Computed values

When Na3Cu2SbO6 (C2/m, no. 12) is calculated with DFT (r2SCAN), the elastic constant (C11) is 137 GPa, the elastic constant (C12) is 74.0 GPa, the elastic constant (C13) is 46.4 GPa, the elastic constant (C22) is 298 GPa, the elastic constant (C23) is 51.1 GPa and the elastic constant (C33) is 179 GPa.
When Sr2Ag2TeSeF2 (P4mm, no. 99) is calculated with DFT (r2SCAN), the elastic constant (C11) is 103 GPa, the elastic constant (C12) is 30.5 GPa, the elastic constant (C13) is 42.0 GPa, the elastic constant (C33) is 67.0 GPa, the elastic constant (C44) is 29.8 GPa and the elastic constant (C66) is 22.7 GPa.